First-principles data

crystal; symmetry; case; theory; work function [eV]
CaCu4P2 (calcium copper phosphide); #14; (102) face; r2SCAN; 3.8